Calculated properties

[r2SCAN+rVV10] Sc2InAl3N6 (space group Pmm2), Hg substituting for Al (site 3 of 3), 1 in 12: calculated gap between filled and empty levels = 0.281 eV
[r2SCAN] Hg8SeTe7 (space group Pmm2), Al substituting for Hg (site 1 of 6), 6.25% Al: calculated gap between filled and empty levels = 0.000 eV
[HSE06] TiSn2Pt2Se10 (space group P3m1), niobium replacing platinum (Nb_Pt) (site 1 of 2), 1 in 6: calculated gap between filled and empty levels = 0.162 eV, largest spin moment on one atom = 0.679 μB
[HSE06] Ga5As4Sb (space group I-4m2), neutral gallium-site vacancy (V_Ga) (site 3 of 3), 30-atom cell: calculated gap between filled and empty levels = 0.000 eV
[HSE06] In4NAs3 (space group P2_1), aluminum replacing indium (Al_In) (site 2 of 4), 1 in 16: calculated gap between filled and empty levels = 0.037 eV
[HLE16] CuAsO4 (space group I-4), gold replacing copper (Au_Cu), 1 in 4: calculated gap between filled and empty levels = 0.527 eV
[PBEsol] CdCr2S4 thiospinel, phosphorus replacing sulfur (P_S), 6.25% P: calculated gap between filled and empty levels = 0.000 eV
[HSE06] FrAuSe (space group Cmcm), mercury replacing gold (Hg_Au), 12.5% Hg: calculated gap between filled and empty levels = 0.972 eV, net spin moment of the cell = 1 μB, largest spin moment on one atom = 0.214 μB
[PBEsol] chalcopyrite ZnSnAs2 (space group I-42d), lead replacing zinc (Pb_Zn), 1 in 8: calculated gap between filled and empty levels = 0.000 eV
[TPSSh] W3MoS2Se6 (space group P-6m2), neutral Mo interstitial, 36-atom cell (remark: doubtful: the step to a band edge, which was taken from another method's bands, may not hold here): calculated gap between filled and empty levels = 0.000 eV
[optB88-vdW] CdHg3Zn2S6 (space group P3m1), neutral sulfur-on-mercury antisite (S_Hg) (site 3 of 3), 36-atom cell: calculated gap between filled and empty levels = 0.128 eV
[HSE06] Sr2As (space group I4/mmm): calculated gap between filled and empty levels = 0.148 eV
[PBEsol] stannite Cu2ZnGeS4, tellurium replacing copper (Te_Cu), 1 in 8: calculated gap between filled and empty levels = 0.000 eV
[HSE06] In4GaP4As (space group I-4m2), neutral In vacancy (next to 4 P), 30-atom cell (remark: doubtful: the moment doesn't fit the electron count, so bands are partly filled on this k-mesh): calculated gap between filled and empty levels = 0.000 eV, net spin moment of the cell = 2.25 μB, largest spin moment on one atom = 0.443 μB
[BLYP] AgAuS2 (space group C2/m), neutral Ag interstitial, 36-atom cell: calculated gap between filled and empty levels = 0.000 eV
[r2SCAN+rVV10] MoOCl4 (space group I4), phosphorus replacing oxygen (P_O), 1 in 4 (remark: doubtful: the cell's symmetry or starting geometry may have kept it from a lower structure): calculated gap between filled and empty levels = 0.000 eV